Cu₃Se₄Zr [P4̄3m, cubic] by DFT-r2SCAN -> V/N 23.2 Å^3/atom
LaCoP [P63/mmc] by DFT-r2SCAN -> La 5d PDOS at EF (states/eV/La atom) 0.49, La 4f PDOS at EF (states/eV/La atom) 0.069, Co 3d PDOS at EF (states/eV/Co atom) 0.98, P 3p PDOS at EF (states/eV/P atom) 0.25
MgAu3 [I4/mmm] by DFT-r2SCAN -> L* value 86, color coordinate a* 4, yellowness (b*) 10, CIELAB chroma C* 11
VMo2Cr [F-43m] by DFT-r2SCAN -> V/N 14.2 Å^3/atom
Cl₉Cs₃Fe₂ [P3̄m1, trigonal] by r2SCAN+U+rVV10 -> hole effective mass in the ab plane 2.6 m_0, effective mass of holes in the c direction 3.3 m_0
O₈PaThV₂ [I4̄, tetragonal] by r2SCAN+U -> spin contribution to the total magnetic moment with SOC 2.99 μB per formula unit
Al₂Cu₅Pt [Pbam, orthorhombic] by DFT-r2SCAN -> spectral width of the hyperbolic regime 0.00 eV, average interband contribution to Im(ε) in the 800–2500 nm range 38
Ni₃Se₄V [P4̄3m, cubic] by DFT-r2SCAN -> C11 84.2 GPa, C12 23.0 GPa, C44 18.1 GPa